Calculations on Ti₂MoGe₂Si₄ [C222] with MACE-MPA-0 (machine-learned potential) yield a B_0 of 171 GPa.
Calculations on BeCd₃Se₂Te₂ [Fmm2] with DFT-PBEsol yield a B_0 of 51 GPa.
Calculations on CaY3Pt4Zn2 [C2] with PET-OMAD-S (machine-learned potential) yield a B_0 of 108 GPa.
With PET-MAD-S 1.6 (machine-learned potential), we obtain for MgRuTe [F-43m] a B_0 of 95 GPa.
Calculations on WVRh₆ [P-6m2] with MACE-MPA-0 (machine-learned potential) yield a B_0 of 293 GPa.
Calculations on BaMgLi₂V₂O₈ [P-3] with DFT-PBEsol yield a B_0 of 84 GPa.
With PET-OMAD-S (machine-learned potential), we obtain for Nb₂Ti₂C₃ [R3m] a B_0 of 214 GPa.
Calculations on MgInAlSeS₃ [P1] with DFT-PBEsol yield a B_0 of 34 GPa.
With PET-OMat-S (machine-learned potential), we obtain for AgCu₂GaS₄ [I-42m] a B_0 of 72 GPa.
With DFT-HSE06, we obtain for NbOsBi [F-43m] a B_0 of 189 GPa.
Calculations on HfCuNiAl [F-43m] with SevenNet-l3i5 (machine-learned potential) yield a B_0 of 118 GPa.
Calculations on Hf₂RhAl₃ [R-3m] with MACE-MPA-0 (machine-learned potential) yield a B_0 of 138 GPa.
With PET-MAD-S 1.6+D3(BJ) (machine-learned potential), we obtain for Cu₂ZnSnSe₂S₂ [Pmn2₁] a B_0 of 69 GPa.
With DFT-PBEsol, we obtain for Ba₂Cd₂Au₄ZnCu [C222] a B_0 of 65 GPa.
Calculations on Pt₂Cu₅Ag [I4/mmm] with EAM (force field) yield a B_0 of 137 GPa.
Calculations on Mg3Zn3S2Te4 [P3m1] with DFT-PBEsol yield a B_0 of 47 GPa.